Computed values

ZrGeTe4 (space group Cmc21) / r²SCAN+rVV10 / E_form -0.6 eV/atom
Cu3NbS4 (space group P-42m) / PBE / E_form -0.5 eV/atom
K2Cd3Te4 (space group P42/mcm) / r²SCAN+rVV10 / E_form -0.8 eV/atom
AlHSe (space group C2/m) / r²SCAN+rVV10 / E_form -0.6 eV/atom
K2FeF6 (space group Fm-3m) / PBE / E_form -2.5 eV/atom
CsNiBr3 (space group P63/mmc) / PBE / E_form -1.0 eV/atom
Ba2HgWO6 (space group I4/m) / HSE06 / E_form -2.2 eV/atom
LiCu3Fe4O12 (space group Im-3) / r²SCAN+U / E_form -1.2 eV/atom
CsKSn2 (space group C2/c) / r2SCAN / E_form -0.4 eV/atom
LaIr2Si (space group Cmcm) / r2SCAN / E_form -1.1 eV/atom
Nb4RuP (space group I422) / r2SCAN / E_form -0.5 eV/atom
Ni2ZnB (space group C2/m) / r2SCAN / E_form -0.3 eV/atom